We ran rev-vdW-DF2 on BHF* on Pt(111) and found that its closest B(ads)–Pt(surf) contact is 2.01 Å, its d(B–H) in the adsorbate is 1.21 Å and its d(B–F) in the adsorbate is 1.32 Å.